Computed values

Compound  Space group  Functional  Result
Hf3Ni2Rh2As4  Pm  DFT (r2SCAN)  shear modulus 63.7 GPa; Young modulus 168 GPa; Poisson's ratio (μ) 0.32; crystallographic density Dx 10.6 g/cc; bulk modulus −V(∂P/∂V) 153 GPa; universal anisotropy index A^U 0.16
VCrF₅  C2/c  r2SCAN+U shifted to the HSE06 gap  n(589 nm) nearly ⊥ bc 1.59; refractive index at 589 nm at 6° to the c axis 1.61; refractive index along the b axis at 589 nm 1.84
BiNi₄La₂Sb₃  P-4m2  DFT (r2SCAN)  Sb 5p PDOS per atom integrated over occupied states 3.6; occupied Sb 5p band centre relative to EF -3.64 eV
Sn₄Pd₂Mg₅  Pbam  DFT (r2SCAN)  calculated band gap including spin-orbit coupling 0.00 eV
C₁₄H₁₈Cl₂N₂O₂Ti  Cc  r2SCAN+rVV10  mh at 5° to [100] 4.7 m_0; hole mass along the b-axis 22 m_0; hole eff. mass (5° from ab-plane normal) 34 m_0
ZrAu3Al2  P63/mmc  DFT (r2SCAN)  DOS at the Fermi level (SOC included) 0.44 per eV per atom
C11H16N2O4S  P21  r2SCAN+rVV10  energy above hull (E_hull) 215 meV/atom; crystal binding energy relative to isolated atoms 4.58 eV atom⁻¹; crystallographic density Dx 1.43 g/cc
Mn₅V₄Si  P4/mmm  DFT (r2SCAN)  average QTAIM atomic volume of V 11.6 Å3; average QTAIM atomic volume of Mn 14.0 Å3; average QTAIM atomic volume of Si 14.2 Å3
AlPt₄Ni  Cmmm  DFT (r2SCAN)  Ni-site Vzz -3.51 ×10²¹ V/m²; EFG asymmetry parameter η at the Ni site 0.47; Ni quadrupolar coupling constant CQ (absolute value) 13.7 MHz; highest nuclear quadrupole resonance frequency of nickel 7.12 MHz; Al-site Vzz -0.88 ×10²¹ V/m²; EFG asymmetry parameter η at the Al site 0.26
HfMgLi₂S₄  I-4m2  hybrid DFT (HSE06)  calculated smallest direct band-gap energy Eg,dir 1.77 eV; calculated band gap including spin-orbit coupling 1.74 eV; calculated lowest direct bandgap including spin-orbit interaction 1.74 eV
AcNa₂IO₆  P2₁/c  DFT (r2SCAN)  conduction-band effective mass along b 0.59 m_0; electron mass in a direction 8° away from the perpendicular to the b–c plane 0.60 m_0; electron effective mass along a direction 8° from [001] 0.66 m_0
La7RuCl12  R-3  hybrid DFT (HSE06)  calculated bandgap energy 0.39 eV